DFT results

compound	symmetry	system	method	result	experiment
B2PSb	P-4m2, no. 115	at a pressure of 2 GPa	GGA-PBEsol	hole effective mass (harmonic mean over directions) 0.238 m_e	-
3C-CSi	F-43m, no. 216	+2% strain applied along the [110] axis	DFT-LDA	hole effective mass (harmonic mean over directions) 0.514 m_e; E_strain 5.875 meV per atom; uniaxial stress (tension positive) 9.211 GPa	unstrained CSi (3C, F-43m): hole mass = 0.45 m_e
gallium aluminum nitride (GaAlN2)	P3m1, no. 156	-	GGA-PBEsol	hole effective mass (harmonic mean over directions) 0.686 m_e; G_VRH 112.4 GPa; isotropic Young's modulus in the Voigt–Reuss–Hill (VRH) scheme 283.1 GPa; second-order elastic constant C11 362.0 GPa; second-order elastic constant C12 132.3 GPa	-
lanthanum scandium oxide (LaScO3)	P-6m2, no. 187	-	GGA-PBEsol	hole effective mass (harmonic mean over directions) 1.490 m_e; G_VRH 37.38 GPa; isotropic Young's modulus in the Voigt–Reuss–Hill (VRH) scheme 101.3 GPa; second-order elastic constant C11 157.1 GPa; second-order elastic constant C12 103.9 GPa	-